Compound & Symmetry & Method & Cell volume per atom [A^3/atom] \\
\hline
Ga2AlNAs2 & I-4m2 & DFT (PBEsol) & 18.4 \\